DFT results

rhombohedral Ga6InP3As4 (R3m), +3% (0001) biaxial strain by HSE06 -> calculated minimum direct band gap 1.105 eV
rhombohedral InTi2N (R3m) by SG4 -> calculated band-gap energy 0.00 eV [experiment: InTi2N (Cr2AlC type, P63/mmc): band gap = 0 eV (a metal, no gap)]
orthorhombic K2SI3Br3 (Fmm2), +0.8% (001) biaxial strain by PBEsol -> CBM effective mass 0.22 m_e
triclinic Mg10N4SeS3 (P1) by HSE12s+SOC -> calculated band-gap energy 2.44 eV
hexagonal PdCaP (P6_3/mmc), +1% (10-10) biaxial strain by SCAN -> density of electronic states g(E) within roughly 0.2 eV on either side of the Fermi level 0.557 states/eV per atom
thortveitite-type Sc2Ge2O7, under 3 GPa pressure by BEEF-vdW -> atomic volume 12.7 Å³/atom
NbReS3Se (P3m1) by r2SCAN+rVV10 -> theoretical density 6.544 g/cc, average nearest-neighbor distance 2.456 Å, unit-cell parameter a 3.370 Å, length of lattice vector c 11.72 Å, mean Re-site bond distance (CN = 6) 2.405 Å
monoclinic MoVPtS6 (Cm) by r2SCAN+rVV10 -> theoretical density 5.541 g/cc, average nearest-neighbor distance 2.355 Å, unit-cell parameter a 12.36 Å, cell parameter along the b axis 3.323 Å, length of lattice vector c 8.055 Å, conventional unit cell angle β 104.5 degrees
SrBiFeZrO6 (R3) by PET-OMat-S (machine-learned potential) (remark: not the ground state) -> stiffness matrix element C44 57.68 GPa, Poisson's ratio ν_H in the Hill approximation 0.285, isotropic aggregate V_P 5.482 km s⁻¹, polycrystalline shear wave velocity 3.005 km s⁻¹, Debye temperature from elastic constants 417.1 K
tetragonal Nb5Si3 (I4/mcm), under 4 GPa pressure by HSE06 -> density of electronic states g(E) within roughly 0.4 eV on either side of the Fermi level 0.321 states/eV per atom
tetragonal NiPt5Sb (P4/mmm) by PBEsol -> theoretical density 16.97 g/cc, average nearest-neighbor distance 2.707 Å, unit-cell parameter a 3.839 Å, length of lattice vector c 7.675 Å, mean Sb-site bond distance (CN = 8) 2.704 Å
tetragonal AlLu4Mg3 (P4/mmm), +2.4% (001) biaxial strain by PET-OMat-S (machine-learned potential) -> atomic volume 25.2 Å³/atom